Calculated properties

ordered Ge₀.₉Sn₀.₁ (Imm2, No. 44); PBE+rVV10L (remark: doubtful: it includes the strain energy of another functional's geometry); formation energy from the elements: 0.02 eV/atom